## Ba₂MgSb₂ (Cmc2₁, orthorhombic)
r2SCAN and r2SCAN+rVV10 results
remark: signs depend on the cell's orientation
Pockels tensor component r33 (electronic part): -0.23 pm/V
Pockels tensor component r23 (electronic part): 0.51 pm/V
Pockels tensor component r42 (electronic part): 0.48 pm/V
Pockels tensor component r13 (electronic part): -0.21 pm/V
Pockels tensor component r51 (electronic part): -0.22 pm/V

## Y2ScInS6 (R3)
DFT-r2SCAN results
remark: signs depend on the cell's orientation
Pockels tensor component r33 (electronic part): 0.73 pm/V
Pockels tensor component r22 (electronic part): -0.90 pm/V
Pockels tensor component r11 (electronic part): -0.03 pm/V
Pockels tensor component r13 (electronic part): -0.35 pm/V
Pockels tensor component r41 (electronic part): 0.00 pm/V
Pockels tensor component r51 (electronic part): -0.35 pm/V

## YP₃O₉ (Cc, monoclinic)
DFT-r2SCAN results
remark: signs depend on the cell's orientation
Pockels tensor component r42 (electronic part): -0.47 pm/V
Pockels tensor component r23 (electronic part): -0.47 pm/V
Pockels tensor component r11 (electronic part): -0.24 pm/V
Pockels tensor component r33 (electronic part): 0.18 pm/V
Pockels tensor component r13 (electronic part): 0.08 pm/V
Pockels tensor component r21 (electronic part): 0.03 pm/V

## SrCaNF (R3m, rhombohedral)
DFT-r2SCAN results
remark: signs depend on the cell's orientation
Pockels tensor component r51 (electronic part): -1.72 pm/V
Pockels tensor component r22 (electronic part): 1.39 pm/V
Pockels tensor component r13 (electronic part): -1.42 pm/V
Pockels tensor component r33 (electronic part): 0.47 pm/V

## ZnGa₂Te₂Se₂ (P1, triclinic)
r2SCAN and r2SCAN+rVV10 results
remark: signs depend on the cell's orientation
Pockels tensor component r63 (electronic part): 4.11 pm/V
Pockels tensor component r52 (electronic part): 3.97 pm/V
Pockels tensor component r41 (electronic part): 3.86 pm/V
Pockels tensor component r43 (electronic part): 0.91 pm/V
Pockels tensor component r32 (electronic part): 0.86 pm/V
Pockels tensor component r22 (electronic part): 0.64 pm/V

## MgZnF₄ (Pnc2, orthorhombic)
DFT-r2SCAN results
remark: signs depend on the cell's orientation
Pockels tensor component r23 (electronic part): -0.06 pm/V
Pockels tensor component r51 (electronic part): 0.04 pm/V
Pockels tensor component r42 (electronic part): -0.06 pm/V
Pockels tensor component r13 (electronic part): 0.04 pm/V
Pockels tensor component r33 (electronic part): 0.08 pm/V

## CuInSe₂ (I-42m, tetragonal)
r2SCAN and r2SCAN+rVV10 results
remark: signs depend on the cell's orientation
Pockels tensor component r41 (electronic part): 2.37 pm/V
Pockels tensor component r63 (electronic part): 2.40 pm/V

## MgHgS₂ (Pmc2₁, orthorhombic)
DFT-r2SCAN results
remark: signs depend on the cell's orientation
Pockels tensor component r33 (electronic part): 2.48 pm/V
Pockels tensor component r23 (electronic part): -1.36 pm/V
Pockels tensor component r51 (electronic part): -1.18 pm/V
Pockels tensor component r42 (electronic part): -1.32 pm/V
Pockels tensor component r13 (electronic part): -1.16 pm/V